With r²SCAN, we obtain for Cr2OsO6 in P42/mnm, #136 a mass per unit volume of 7.15 g/cm³, a cohesive energy (E_coh) of 5.45 eV per atom and an electronic DOS g(E_F) of 0.05 per eV per atom.
With GGA-PBE, we obtain for vacancy-ordered double perovskite Rb2PdCl6 in Fm-3m, #225 a mass per unit volume of 3.06 g/cm³, an E_hull (compound itself excluded from the hull) of -99 meV per atom and a cohesive energy (E_coh) of 2.76 eV per atom.
With r²SCAN, we obtain for Zr2AgAl3 in P63/mmc, #194 a mass per unit volume of 5.76 g/cm³, an E_hull (compound itself excluded from the hull) of -27 meV per atom, a cohesive energy (E_coh) of 4.68 eV per atom and an electronic DOS g(E_F) of 0.46 per eV per atom.
Calculations on Na2CuAs in P63/mmc, #194 with r2SCAN+rVV10 yield a mass per unit volume of 4.00 g/cm³, an E_hull (compound itself excluded from the hull) of 97 meV per atom and a cohesive energy (E_coh) of 2.73 eV per atom.